{"formula": "reaction CH₃OH* → CH₂OH* + H* on Ru(0001) precovered with 1.3 DMBD per nm²", "case": "1.59 nm² cell, dmbd: 2,3-dimethylbutadiene", "xc": "harmonic transition-state theory on optB88-vdW//rev-vdW-DF2", "remark": "the same calculation in rev-vdW-DF2 missed its lab check on clean surfaces' barriers; any barrier to entering the layer is left out", "log10 of the reaction probability per collision from the gas (300 °C, if the layer doesn't block it)": -4.2}
{"formula": "reaction Sc(Me-amd)Cp2* → ScCp2* + Me-amd* on Al/Sc-terminated Al3Sc(111) precovered with 6.9 H per nm²", "case": "2.03 nm² cell, Me-amd: N,N'-dimethylacetamidinate", "xc": "harmonic transition-state theory on RPBE//rev-vdW-DF2", "remark": "the search may have missed a lower arrangement of the layer; any barrier to entering the layer is left out; only an estimate, as no saddle converged; may be too fast, as any rise to the separated fragments isn't counted; further bonds break past the saddle", "log10 of the reaction probability per collision from the gas (300 °C, if the layer doesn't block it)": -27.9}
{"formula": "CH₃CH₂OH* → CH₂CH₂OH* + H* on Mo(110) precovered with 1.7 C₆H₆/nm²", "case": "in-plane cell area 1.75 nm²", "xc": "harmonic transition-state theory on optB88-vdW//rev-vdW-DF2", "remark": "the same calculation in rev-vdW-DF2 missed its lab check on clean surfaces' barriers; any barrier to entering the layer is left out", "log10 of the reaction probability per collision from the gas (300 °C, if the layer doesn't block it)": -3.2}
{"formula": "HCOOH* dissociating to HCO* + OH* on Ir(111) carrying 1.2 preadsorbed (EtCp) per square nanometre", "case": "in-plane cell area 1.61 nm²", "xc": "harmonic transition-state theory on RPBE//rev-vdW-DF2", "remark": "any barrier to entering the layer is left out", "log10 of the reaction probability per collision from the gas (300 °C, if the layer doesn't block it)": -11.3}
{"formula": "Rh(CH₂CHCH₂)₃* → Rh(CH₂CHCH₂)₂(CH₂CHCH)* + H* on Rh(211) precovered with 7.9 NH/nm²", "case": "in-plane cell area 1.78 nm²", "xc": "harmonic transition-state theory on r²SCAN+rVV10//rev-vdW-DF2", "remark": "the same calculation in rev-vdW-DF2 missed its lab check on clean surfaces' barriers; the layer rearranges into a higher form than its reference, and a lower one may exist; the barrier may be too low, as DFT didn't follow the whole path; the slab's lower magnetic state isn't used; may be too fast, as any rise to the separated fragments isn't counted", "log10 of the reaction probability per collision from the gas (300 °C, if the layer doesn't block it)": 0.0}
{"formula": "reaction Al(N(CH3)2)3* → Al(N(CH3)2)2* + N(CH3)2* on Al-terminated θ-CuAl2(001) precovered with 15.9 Al per nm²", "case": "in-plane cell area 1.83 nm²", "xc": "harmonic transition-state theory on rev-vdW-DF2", "remark": "this method missed its lab check on clean surfaces' barriers; the surface itself rearranges; may be too fast, as any rise to the separated fragments isn't counted", "log10 of the reaction probability per collision from the gas (300 °C)": 0.0}
{"formula": "Pt(CH₂CHCH₂)₂* → Pt(CH₂CHCH₂)(CH₂CHCH)* + H* on Si-terminated PtSi(011) (b < a < c) with 5.7 Cl nm⁻² preadsorbed", "case": "in-plane cell area 1.58 nm²", "xc": "harmonic transition-state theory on RPBE//rev-vdW-DF2", "remark": "the layer rearranges into a higher form than its reference, and a lower one may exist; the barrier may be too low, as DFT didn't follow the whole path; may be too fast, as any rise to the separated fragments isn't counted", "log10 of the reaction probability per collision from the gas (300 °C, if the layer doesn't block it)": -32.8}